DFT results

| crystal | space group | system | method | result |
|---|---|---|---|---|
| cubic AuBiCa | - | neutral point defect V_Ca, Ca-rich | r2SCAN+rVV10 | unrelaxed formation energy 3.05 eV |
| berlinite-type GaO4P | - | neutral point defect V_P, P-rich | r2SCAN meta-GGA | unrelaxed formation energy 16.87 eV; change of net moment 1 μB |
| Zr5CoPb3 | P63/mcm | neutral Zr vacancy, site 4d at 1/3 2/3 0, Zr-rich | r2SCAN meta-GGA | unrelaxed formation energy 1.73 eV; change of net moment 0.1 μB |
| ScPdPtGa | F-43m | neutral Pd vacancy, Pd-rich | r2SCAN meta-GGA | unrelaxed formation energy 0.86 eV; change of net moment 0.0 μB |
| B6O18Sr7Zr | R-3 | neutral point defect V_B, B-rich | r2SCAN meta-GGA | unrelaxed formation energy 10.84 eV; change of net moment 1 μB |
| Ca6Ni2Ag | Immm | neutral Ca vacancy, site 8l at 0 0.3 0.22, Ca-rich | r2SCAN meta-GGA | unrelaxed formation energy 1.55 eV |
| ordered W0.875Mo0.125 | Im-3m | neutral point defect V_Mo, Mo-rich | r2SCAN meta-GGA | unrelaxed formation energy 3.61 eV; change of net moment 0.0 μB |
| Ti4VPd | C2/m | neutral Pd vacancy, Pd-rich | r2SCAN meta-GGA | unrelaxed formation energy 3.17 eV; change of net moment 0.0 μB |
| CuSiO3 | Pmma | neutral O vacancy, site 4j at 0.09 0.5 0.22, O-rich | r2SCAN+rVV10 | unrelaxed formation energy 5.32 eV; change of net moment 0.0 μB |
| CaPtSi | P21/c | neutral point defect V_Si, Si-rich | r2SCAN meta-GGA | unrelaxed formation energy 2.96 eV; change of net moment 0.0 μB |
| ordered In0.25Al0.75Sb | P-43m | neutral point defect V_Al, Al-rich | r2SCAN+rVV10 | unrelaxed formation energy 3.39 eV |
| B6O16Si2Sr3 | P-1 | neutral point defect V_B, site 2i at 0.47 0.31 0.96, B-rich | r2SCAN meta-GGA | unrelaxed formation energy 10.85 eV; change of net moment 1 μB |